[rVV10] ordered MoS1.2Se0.8 (Cm, No. 8), atomically thin sheet, 2 layers thick: E_vac − E_VBM = 5.43 eV
[DFT-LDA] ZnNbF6(11-20) surface (R-3, No. 148), t_film = 10.5 Å: E_vac − E_VBM = 4.39 eV
[DFT (PBEsol)] GaB2P2Sb(11-20) surface (P3m1, No. 156), t_film = 9.0 Å: E_vac − E_VBM = 4.86 eV
[DFT (r2SCAN)] ordered Cd0.8Zn0.2Se(11-20) surface (R3m, No. 160), t_film = 6.3 Å: E_vac − E_VBM = 5.90 eV
[SOGGA] ordered In0.4Ga0.6As0.2Sb0.8(11-20) surface (R3m, No. 160), t_film = 8.8 Å: E_vac − E_VBM = 4.59 eV
[LAK] ordered Si0.5Sn0.5(001) surface (P4322, No. 95), H-terminated 7.4 Å slab: E_vac − E_VBM = 5.47 eV
[hybrid DFT (HSE06)] Sr2La2O5(001) surface (Cmce, No. 64), t_film = 13.6 Å: E_vac − E_VBM = 4.76 eV
[GAM] Ca3SiO4Br2(010) surface (P-1, No. 2), t_film = 14.6 Å: E_vac − E_VBM = 5.81 eV
[DFT (PBEsol)] TiSi3C4 (Cm), (010) surface, 6.3 Å film: E_vac − E_VBM = 5.01 eV
[HSE12] ScCuSnS3(110) surface (Cmc21, No. 36), t_film = 3.6 Å: E_vac − E_VBM = 5.77 eV
[DFT (r2SCAN)] Sr3NBi (P63/mmc), (11-20) surface, 7.2 Å film: E_vac − E_VBM = 2.46 eV
[SCAN+rVV10] ZrBrCl, neutral Br_Cl in a sheet, 36-atom host supercell (remark: doubtful): E_vac − E_VBM = 4.14 eV
[TM] KLi2Sb, (010)-oriented film, ca. 14 Å thick, in the ordered crystal's own setting, outermost Li sites occupied by Ag: E_vac − E_VBM = 3.61 eV
[hybrid DFT (HSE06)] Ge2PtSe2Te2, Ga substituting for Ge in a sheet, 1 in 10 (remark: doubtful): E_vac − E_VBM = 5.93 eV
[hybrid DFT (HSE06)] CaAl2Te4(100) surface (I422, No. 97), t_film = 8.0 Å: E_vac − E_VBM = 6.25 eV
[PBEsol+D3] SrMgSe2 (R-3m), (10-10) surface, 9.5 Å film (remark: doubtful: the cells may differ in a second way, such as a distortion that only some of them made, so their differences needn't come from the stated change): E_vac − E_VBM = 4.22 eV
[HSE12] barite (barium sulphate), (001) slab, t_film = 3.6 Å: E_vac − E_VBM = 7.89 eV
[TASK] Li2TlCl3, (010)-oriented film, ca. 8 Å thick, in the ordered crystal's own setting, outermost Tl sites occupied by In: E_vac − E_VBM = 6.61 eV
[DFT (r2SCAN)] K2NaTiOF5(100) surface (I4mm, No. 107), t_film = 5.9 Å: E_vac − E_VBM = 7.01 eV
[DFT (r2SCAN)] HfGeN2O (Cc), (010) surface, 9.3 Å film (remark: doubtful: the cells may differ in a second way, such as a distortion that only some of them made, so their differences needn't come from the stated change): E_vac − E_VBM = 4.62 eV
[PBEsol+D3(BJ)] Mg2HgZnS4 (P3m1), (11-20) surface, 8.0 Å film: E_vac − E_VBM = 6.11 eV
[rev-vdW-DF2] SnSe3(100) surface (P21/m, No. 11), t_film = 5.6 Å: E_vac − E_VBM = 4.93 eV
[DFT (r2SCAN)] GaAlP2 (P21/m), (001) surface, 12.9 Å film: E_vac − E_VBM = 5.21 eV
[hybrid DFT (HSE06)] gadolinium orthovanadate(100) surface (I41/amd, No. 141), t_film = 7.2 Å: E_vac − E_VBM = 8.32 eV